Calculated properties

Task: estimate the r2SCAN+SOC result for the trigonal Ti$_{3}$TaNb$_{2}$Ru$_{6}$(10$\bar{1}$0) surface (space group P$\bar{3}$m1) (t$_{film}$ = 11.4 Å) (remark: doubtful: it includes the strain energy of another functional's geometry).
Answer: specific surface energy 2.50 J/m²

Q: What does PET-MAD-S 1.6 (machine-learned potential) give for the (001) surface of NaCuZrTe3 (space group Pnma) (10.8 Å film)?
A: The specific surface energy is 0.28 J/m².

Q: What does BEEF-vdW give for the tetragonal Pb$_{3}$Sn$_{2}$SeTe$_{4}$(1 0 0) surface (space group I4/mmm) (t$_{film}$ = 8.9 Å) (remark: doubtful: it includes the strain energy of another functional's geometry)?
A: The specific surface energy is 0.25 J/m².

Q: What does SG4 give for the tetragonal Co$_{4}$NiAl$_{5}$(1 1 0) surface (space group P4/mmm) (t$_{film}$ = 8.0 Å) (remark: doubtful: it includes the strain energy of another functional's geometry)?
A: The specific surface energy is 2.37 J/m².